[strained cells' stresses (r2SCAN)] Ba4ZrO6 in R-3c: longitudinal modulus, as AMSET was given it = 136 GPa
[BSE on r2SCAN] Bi4SiS7 in P-3m1: linear dichroism of the S K edge = 0.18 Mb, depth of the S K edge's first peak under the conduction band by the Bethe-Salpeter equation = -0.9 eV
[r2SCAN+U] CaNi3(CO3)4 in R32: shear modulus = 46 GPa, Young's modulus = 124 GPa
[HSE06] Mg3MoO6 in R3: net magnetic moment = 0.00 μB per atom
[r2SCAN] Y3Ni6Al2 in Im-3m: share of the positive part of the expansion at 300 K that modes with a negative Grüneisen parameter cancel, by r2SCAN = 0.00 %, mean linear thermal expansion at 300 K in the full quasi-harmonic approximation by r2SCAN = 12.5 10⁻⁶/K
[Boltzmann equation in r2SCAN, with S's mass set to 79] AgBe2GaS4 in I-42m, temperature: 300, mass of: S, mass: 79.0: mean lattice thermal conductivity at 300 K by the Boltzmann equation in r2SCAN, with one element's mass changed = 6.79 W/(m K), lattice thermal conductivity in its best direction at 300 K by the Boltzmann equation in r2SCAN, with one element's mass changed = 7.18 W/(m K), lattice thermal conductivity in its worst direction at 300 K by the Boltzmann equation in r2SCAN, with one element's mass changed = 6.02 W/(m K), ratio of the best direction's lattice thermal conductivity to the worst's at 300 K by the Boltzmann equation in r2SCAN, with one element's mass changed = 1.19, mean lattice thermal conductivity with one isotope of each element at 300 K by the Boltzmann equation in r2SCAN, with one element's mass changed = 6.87 W/(m K), mean width of the phonons, as a share of their frequency, at 300 K by the Boltzmann equation in r2SCAN, with one element's mass changed = 1.13 %
[r2SCAN] CdTi3N2 in P63/mmc, (10-10) surface: work function = 3.71 eV
[rev-vdW-DF2] Pb4As3 in R-3m: formation energy = -0.02 eV per atom